Simulation summary

rhombohedral LaAlO3 (R-3c), Ca on La's site next to a vacancy of O, in its lowest form at each charge
functional: r2SCAN
remark: rough, as the host's stress is far from linear; not checked against measurements
pressure derivative of the (+1/0) level position above the valence-band maximum: -3 meV/GPa
pressure coefficient of the energy separation from the (+1/0) level up to the CBM: -3 meV/GPa

hexagonal La2O3 (P-3m1), Hf on La's site next to Sr on La's site, in its lowest form at each charge
functional: HSE06
remark: depends on the cell's size; not checked against measurements
pressure derivative of the (-1/-2) level position above the valence-band maximum: 26 meV/GPa
pressure coefficient of the energy separation from the (-1/-2) level up to the CBM: -20 meV/GPa